formula; space group; case; theory; remark; result
hexagonal lanthanum sesquioxide; -; Co_La center, charge -2, spin 1, about C1 symmetry, nucleus: La with 7 O at 2.36 to 2.74 Å and 1 Co at 3.08 Å, 3.08 Å from the atom with the most spin; DD-PBE0 on HSE06 geometries; -; Voronoi spin population of the atom -0.013 electrons
monoclinic HfO2; P21/c; Ca on Hf's site next to Ta on Hf's site, charge -2, spin 1/2, about C1 symmetry, nucleus: Hf with 7 O at 2.06 to 2.25 Å, 3.43 Å from the atom with the most spin; r2SCAN on HSE06 geometries; -; Voronoi spin population of the atom 0.015 electrons
3C-carborundum; F-43m; Ru_Si center, 3C polytype, charge +1, spin 1/2, about D2d symmetry, nucleus: Si with 4 C at 1.88 to 1.89 Å, 6.17 Å from the atom with the most spin, mean of 4 alike; HSE06; -; "Voronoi spin population of the atom 0.002 electrons; p-orbital spin population in the atom's PAW sphere 0.001 electrons"
elemental silicon-I; -; Fe_i–Au_Si pair, charge -1, spin 2, about Cs symmetry, nucleus: Fe with 9 Si at 2.41 to 2.88 Å and 1 Au at 2.53 Å, part of the defect and with the most spin; DD-PBE0 on HSE06 geometries; the ground state is unsure; Voronoi spin population of the atom 2.637 electrons
ordered Hf0.5Zr0.5O2; Pc; Y_Hf–W_Hf pair, polar orthorhombic phase, Hf and Zr in alternate (001) planes, charge -1, spin 1, about C1 symmetry, nucleus: W with 7 O at 2.03 to 2.29 Å, part of the defect and with the most spin; PBEsol on HSE06 geometries; -; Voronoi spin population of the atom 1.375 electrons
wurtzite gallium mononitride; P63mc; In_Ga–Cd_Ga pair, charge +1, spin 1, about C1 symmetry, nucleus: Cd with 4 N at 2.11 to 2.20 Å, part of the defect, 2.19 Å from the atom with the most spin; HSE06; -; "Voronoi spin population of the atom 0.073 electrons; net s-electron spin within the atom's projector augmented-wave sphere -0.034 electrons; p-orbital spin population in the atom's PAW sphere 0.047 electrons; integrated d spin density inside the atomic PAW sphere 0.078 electrons; f-orbital spin population in the atom's PAW sphere 0.006 electrons"
cubic indium monophosphide; F-43m; H_i–Si_In pair, charge +1, spin 1/2, about C3v symmetry, nucleus: In with 4 P at 2.55 to 2.56 Å, 6.23 Å from the atom with the most spin, mean of 3 alike; r2SCAN on HSE06 geometries; this charge is never the stable one; Voronoi spin population of the atom 0.004 electrons
HfSiO4; I41/amd; Mn on Hf's site, charge 0, spin 3/2, about C2v symmetry, nucleus: Mn with 6 O at 1.91 to 2.11 Å, part of the defect and with the most spin; HSE06; -; "Voronoi spin population of the atom 3.144 electrons; net s-electron spin within the atom's projector augmented-wave sphere 0.018 electrons; p-orbital spin population in the atom's PAW sphere 0.029 electrons; integrated d spin density inside the atomic PAW sphere 3.090 electrons"
alpha-aluminum(III) oxide; -; Zr_Al–Zr_Al pair, charge +1, spin 1/2, about D3 symmetry, nucleus: O with 3 Al at 1.85 to 2.00 Å and 1 Zr at 2.02 Å, 2.02 Å from the atom with the most spin, mean of 6 alike; r2SCAN on HSE06 geometries; -; Voronoi spin population of the atom 0.017 electrons
wurtzite AlN; P63mc; Sr on Al's site, charge +2, spin 3/2, about Cs symmetry, nucleus: Al with 4 N at 1.84 to 1.91 Å, 1.91 Å from the atom with the most spin, mean of 4 alike; DD-PBE0 on HSE06 geometries; the ground state is unsure; Voronoi spin population of the atom -0.005 electrons
zircon (ZrSiO4); -; P_Si center, charge -2, spin 1/2, about C1 symmetry, nucleus: Si with 4 O at 1.66 to 1.74 Å and 1 P at 2.45 Å, 2.45 Å from the atom with the most spin; PBEsol on HSE06 geometries; this charge is never the stable one; Voronoi spin population of the atom 0.034 electrons